## Ag2CdGeTe4 in I-4
B1WC results
calculated gap between filled and empty levels: 0.734 eV

## Cs3ReO4 in Imm2
HSEsol results
calculated gap between filled and empty levels: 2.978 eV

## Cs2Li4AsSb in Pmm2, Pt-for-Li substitution (PtLi) (next to 1 As, 3 Li and 2 Sb), 1/16 substitution
HSE06 hybrid DFT results
calculated gap between filled and empty levels: 0.304 eV
largest spin moment on one atom: 0.292 μB

## CuH3NCl in I213, neutral missing H atom (VH), simulation box of 48 atoms
DD-r2SCANH results
calculated gap between filled and empty levels: 3.185 eV
net spin moment of the cell: 1 μB
largest spin moment on one atom: 0.685 μB

## scheelite-type calcium molybdate in I41/a, Ni-for-Mo substitution (NiMo), 1/4 substitution
HSE06 hybrid DFT results
calculated gap between filled and empty levels: 1.606 eV
net spin moment of the cell: 4 μB
largest spin moment on one atom: 1.123 μB

## SnHg3Se4 in I-42m, In-for-Hg substitution (InHg) (site 2 of 2), 1/12 substitution
DFT (PBEsol) results
calculated gap between filled and empty levels: 0.000 eV

## half-Heusler HfRhAs in F-43m, neutral Hf vacancy, 24-atom cell
DFT (PBEsol) results
calculated gap between filled and empty levels: 0.000 eV

## MgVO3 in Cmcm, Ni-for-vanadium substitution (Ni_{V}), 16.7% Ni doping
HSE06 hybrid DFT results
calculated gap between filled and empty levels: 0.269 eV
net spin moment of the cell: 7 μB
largest spin moment on one atom: 1.886 μB